Y3MgIr2PtZn2 (Amm2) by r2SCAN -> EFG tensor eigenvalue V_zz for Ir 20.2 ×10²¹ V/m², (V_xx − V_yy)/V_zz at the Ir site 0.37
SrHfTaIr2 (#119) by r2SCAN -> EFG tensor eigenvalue V_zz for Ir -23.9 ×10²¹ V/m², (V_xx − V_yy)/V_zz at the Ir site 0.34, Ir quadrupolar coupling constant C_Q (absolute value) 471 MHz, maximum iridium nuclear quadrupole resonance (NQR) frequency 240 MHz
PtAg4Zn5 (P4/mmm) by r2SCAN -> EFG tensor eigenvalue V_zz for Pt 10.6 ×10²¹ V/m², (V_xx − V_yy)/V_zz at the Pt site 0.00
Ca2Ni3PtSb4 (#115) by r2SCAN -> EFG tensor eigenvalue V_zz for Pt -1.90 ×10²¹ V/m², (V_xx − V_yy)/V_zz at the Pt site 0.00
LaRhIr2B2 (#65) by r2SCAN -> EFG tensor eigenvalue V_zz for Rh -1.85 ×10²¹ V/m²
AgBiAuSe3 (#11) by r²SCAN+rVV10 -> EFG tensor eigenvalue V_zz for Au -28.3 ×10²¹ V/m², (V_xx − V_yy)/V_zz at the Au site 0.75, Au quadrupolar coupling constant C_Q (absolute value) 375 MHz, maximum gold nuclear quadrupole resonance (NQR) frequency 204 MHz
Pb6HgCl12 (#148) by r²SCAN+rVV10 -> EFG tensor eigenvalue V_zz for Hg 3.73 ×10²¹ V/m², (V_xx − V_yy)/V_zz at the Hg site 0.00, Hg quadrupolar coupling constant C_Q (absolute value) 34.9 MHz, maximum mercury nuclear quadrupole resonance (NQR) frequency 17.4 MHz
V5Ru4Pt (#123) by r2SCAN -> EFG tensor eigenvalue V_zz for Pt -5.27 ×10²¹ V/m², (V_xx − V_yy)/V_zz at the Pt site 0.02
Ho5Ir2 (#15) by r2SCAN -> EFG tensor eigenvalue V_zz for Ir 21.3 ×10²¹ V/m², (V_xx − V_yy)/V_zz at the Ir site 0.39, Ir quadrupolar coupling constant C_Q (absolute value) 421 MHz, maximum iridium nuclear quadrupole resonance (NQR) frequency 216 MHz
Sr3Au2Zn2P4 (#164) by r2SCAN -> EFG tensor eigenvalue V_zz for Au 59.7 ×10²¹ V/m², (V_xx − V_yy)/V_zz at the Au site 0.00, Au quadrupolar coupling constant C_Q (absolute value) 790 MHz, maximum gold nuclear quadrupole resonance (NQR) frequency 395 MHz
SrNi2IrGa4 (R-3m) by r2SCAN -> EFG tensor eigenvalue V_zz for Ir -3.71 ×10²¹ V/m², (V_xx − V_yy)/V_zz at the Ir site 0.00, Ir quadrupolar coupling constant C_Q (absolute value) 73.3 MHz
BaNiIrO6 (#149) by r²SCAN+U -> EFG tensor eigenvalue V_zz for Ir 10.4 ×10²¹ V/m², (V_xx − V_yy)/V_zz at the Ir site 0.07, Ir quadrupolar coupling constant C_Q (absolute value) 205 MHz, maximum iridium nuclear quadrupole resonance (NQR) frequency 102 MHz
Rb2NiAuBr6 (I4/mmm) by r²SCAN+U+rVV10 -> EFG tensor eigenvalue V_zz for Au -0.125 ×10²¹ V/m², (V_xx − V_yy)/V_zz at the Au site 0.00, Au quadrupolar coupling constant C_Q (absolute value) 1.65 MHz, maximum gold nuclear quadrupole resonance (NQR) frequency 0.825 MHz
Y2Ni3PtGa2 (P3m1) by r2SCAN -> EFG tensor eigenvalue V_zz for Pt 9.53 ×10²¹ V/m², (V_xx − V_yy)/V_zz at the Pt site 0.00
La4SnSi3 (Cm) by r2SCAN -> EFG tensor eigenvalue V_zz for Sn -16.2 ×10²¹ V/m²
NiRhIr2 (#12) by r2SCAN -> EFG tensor eigenvalue V_zz for Ir 5.53 ×10²¹ V/m², (V_xx − V_yy)/V_zz at the Ir site 0.00, Ir quadrupolar coupling constant C_Q (absolute value) 109 MHz, maximum iridium nuclear quadrupole resonance (NQR) frequency 54.5 MHz
K2RhOs3O12 (R-3m) by r2SCAN -> EFG tensor eigenvalue V_zz for Os 17.8 ×10²¹ V/m², (V_xx − V_yy)/V_zz at the Os site 0.88, Os quadrupolar coupling constant C_Q (absolute value) 371 MHz, maximum osmium nuclear quadrupole resonance (NQR) frequency 208 MHz
Mg3Au2In3 (#189) by r2SCAN -> EFG tensor eigenvalue V_zz for Au 11.2 ×10²¹ V/m², (V_xx − V_yy)/V_zz at the Au site 0.00
HgPSe2S (#2) by r²SCAN+rVV10 -> EFG tensor eigenvalue V_zz for Hg -45.5 ×10²¹ V/m², (V_xx − V_yy)/V_zz at the Hg site 0.25, Hg quadrupolar coupling constant C_Q (absolute value) 426 MHz, maximum mercury nuclear quadrupole resonance (NQR) frequency 215 MHz
NaLa4AuO8 (#65) by r2SCAN -> EFG tensor eigenvalue V_zz for Au 27.9 ×10²¹ V/m², (V_xx − V_yy)/V_zz at the Au site 0.01
TaVNiIr (#47) by r2SCAN -> EFG tensor eigenvalue V_zz for Ta 6.16 ×10²¹ V/m², (V_xx − V_yy)/V_zz at the Ta site 0.22, Ta quadrupolar coupling constant C_Q (absolute value) 472 MHz, maximum tantalum nuclear quadrupole resonance (NQR) frequency 101 MHz, (V_xx − V_yy)/V_zz at the V site 0.11
CuHg2BS4 (#82) by r2SCAN -> EFG tensor eigenvalue V_zz for B -0.042 ×10²¹ V/m²
Zr2Ir (#140) by r2SCAN -> EFG tensor eigenvalue V_zz for Ir -15.5 ×10²¹ V/m², (V_xx − V_yy)/V_zz at the Ir site 0.00
La2Co3IrSi4 (#115) by r2SCAN -> EFG tensor eigenvalue V_zz for Ir -4.15 ×10²¹ V/m², (V_xx − V_yy)/V_zz at the Ir site 0.94, Ir quadrupolar coupling constant C_Q (absolute value) 81.8 MHz, maximum iridium nuclear quadrupole resonance (NQR) frequency 46.5 MHz
Pt2PdAl (#127) by r2SCAN -> EFG tensor eigenvalue V_zz for Pt -6.65 ×10²¹ V/m², (V_xx − V_yy)/V_zz at the Pt site 0.76
Sr2Pt6AlB (#166) by r2SCAN -> EFG tensor eigenvalue V_zz for Pt -22.1 ×10²¹ V/m², (V_xx − V_yy)/V_zz at the Pt site 0.01
CdIr2F12 (#15) by r2SCAN -> EFG tensor eigenvalue V_zz for Ir 36.9 ×10²¹ V/m², (V_xx − V_yy)/V_zz at the Ir site 0.42, Ir quadrupolar coupling constant C_Q (absolute value) 729 MHz, maximum iridium nuclear quadrupole resonance (NQR) frequency 375 MHz
TiCoPt2 (P4/mmm) by r2SCAN -> EFG tensor eigenvalue V_zz for Pt 5.71 ×10²¹ V/m², (V_xx − V_yy)/V_zz at the Pt site 0.07
ThPt2B2C (#139) by r2SCAN -> EFG tensor eigenvalue V_zz for Pt 7.35 ×10²¹ V/m², (V_xx − V_yy)/V_zz at the Pt site 0.00
Mg2Ag5Au (Pbam) by r2SCAN -> EFG tensor eigenvalue V_zz for Au -8.15 ×10²¹ V/m², (V_xx − V_yy)/V_zz at the Au site 0.62
LaPtIn4 (Cmcm) by r2SCAN -> EFG tensor eigenvalue V_zz for Pt 5.63 ×10²¹ V/m², (V_xx − V_yy)/V_zz at the Pt site 0.14
Li4PdIrO6 (#5) by r2SCAN -> EFG tensor eigenvalue V_zz for Ir -26.5 ×10²¹ V/m², (V_xx − V_yy)/V_zz at the Ir site 0.07, Ir quadrupolar coupling constant C_Q (absolute value) 524 MHz, maximum iridium nuclear quadrupole resonance (NQR) frequency 262 MHz